Computed values

BaO6SrZr2 (#123) was studied in SCAN, where its theoretical E_g (direct) equals 4.077 eV. Ge4O8SnW (#10) was studied in r²SCAN, where its theoretical band gap equals 0.00 eV. Within r²SCAN, MoS4Sn (#156) is found to have a density of states within about 0.2 eV of the Fermi energy of 0.226 states/eV per atom. AsIn5P4 (#119) ((001) plane strained biaxially by -1.5%) was studied in GGA-PBE, where its strain energy per atom equals 3.216 meV/atom and its mean biaxial stress (tension positive) equals -1.274 GPa. SeTeZr (#187) (uniaxial [11-20] strain of +1%) was studied in PBE+D3(BJ), where its length of lattice vector a equals 3.727 Å, its cell parameter along the c axis equals 13.18 Å, its density ρ equals 6.173 g/cc, its average nearest-neighbor distance equals 2.797 Å, its shortest Se–X distance (X in the first shell) equals 2.719 Å and its longest Se–X distance (X = first-shell neighbor) equals 2.731 Å. L12 Ag3Mg ((001) plane strained biaxially by +1.5%) was studied in GGA-PBEsol, where its minimum optical phonon frequency ω_min at the Γ point (imaginary modes negative) equals 100.6 cm-1. Sn4Se3Te (R-3m) was studied in TPSS (remark: doubtful: it includes the strain energy of another functional's geometry), where its ΔH_f equals -0.44 eV atom⁻¹. Within GGA-PBEsol, Al2NbNi (#119) ((001) plane strained biaxially by +1.5%) is found to have a mean atomic volume of 14.6 Å^3/atom. Within PET-OMat-S (machine-learned potential), IrRu3Si4 (Pm) is found to have an arithmetic mean of the Voigt and Reuss shear moduli of 108.7 GPa, a Hill Young's modulus E_H of 279.9 GPa, a Poisson's ratio (Hill) of 0.287, an aggregate compressional wave velocity V_P of 6.296 km s⁻¹, a S-wave velocity of the polycrystalline material of 3.440 km s⁻¹ and a Debye temperature from elastic constants of 477.0 K. CdO8W2Zn (#3) ((001) plane strained biaxially by -3%, remaining dimensions unchanged) was studied in vdW-DF-cx, where its electron band mass equals 2.30 m₀. As2Cu4LiP (#123) (under an applied pressure of 16 GPa) was studied in GGA-PBEsol, where its mean atomic volume equals 15.2 Å^3/atom. CdHgS2 (#115) was studied in PBE0, where its theoretical E_g (direct) equals 1.695 eV. Within MACE-MPA-0 (machine-learned potential), Cl2La2MnN2 (#139) (remark: doubtful: it relaxed to a cell whose proportions differ from the given one's by over 8%) is found to have an arithmetic mean of the Voigt and Reuss shear moduli of 26.77 GPa, a Hill Young's modulus E_H of 65.23 GPa, an elastic stiffness constant C11 of 163.0 GPa, an elastic stiffness constant C12 of 63.89 GPa, an elastic stiffness constant C13 of 21.66 GPa and an elastic stiffness constant C33 of 15.75 GPa. Within MACE-MPA-0 (machine-learned potential), N2TaV (#174) is found to have a ΔH_f of -0.86 eV atom⁻¹. Within GGA-PBEsol, cubic perovskite KNbO3 (shear strain of +1.5% between the [001] and [110] directions) is found to have an average nearest-neighbor distance of 2.154 Å, a shortest K–X distance (X in the first shell) of 2.802 Å and a longest K–X distance (X = first-shell neighbor) of 2.832 Å. MnSbO3 (R3m) was studied in MACE-MPA-0 (machine-learned potential), where its bulk modulus K equals 81 GPa. HfN2Ti (#187) (at the lattice parameters of HfZrN2) was studied in GGA-PBE, where its average nearest-neighbor distance equals 2.276 Å and its average distance from the Ti site to its 6 nearest neighbors equals 2.268 Å. Ga3Hf3Ti2 (#193) ((0001) plane strained biaxially by -0.8%) was studied in r²SCAN, where its net magnetization equals 0.21 μ_B/atom. Within GGA-PBE, NNbTa (#156) is found to have a density of states within about 0.2 eV of the Fermi energy of 0.408 states/eV per atom, a mean Fermi speed of 6.110 10⁵ m/s, an arithmetic mean of the Voigt and Reuss shear moduli of 120.3 GPa, a Hill Young's modulus E_H of 311.4 GPa, an elastic stiffness constant C11 of 423.4 GPa and an elastic stiffness constant C12 of 118.3 GPa. HfMg2P4Si (#82) (under an applied pressure of 10 GPa) was studied in WC, where its density of states within about 0.2 eV of the Fermi energy equals 0.413 states/eV per atom. Ag2InO5Sb (#99) was studied in GGA-PBEsol (remark: doubtful: it includes the strain energy of another functional's geometry), where its ΔH_f equals -0.53 eV atom⁻¹. Within PET-OMat-S (machine-learned potential), AsBrCaTi (#25) is found to have a mean atomic volume of 24.0 Å^3/atom. Within GGA-PBE, Co2NiSi6 (P-3m1) is found to have a length of lattice vector a of 3.791 Å, a cell parameter along the c axis of 9.349 Å, a density ρ of 4.925 g/cc and an average nearest-neighbor distance of 2.304 Å. MgO (F-43m) was studied in revPBE, where its ΔH_f equals -2.45 eV atom⁻¹. When MgO (Fm-3m) is measured, the formation enthalpy is -601.6 kJ/mol (298 K, microcrystal).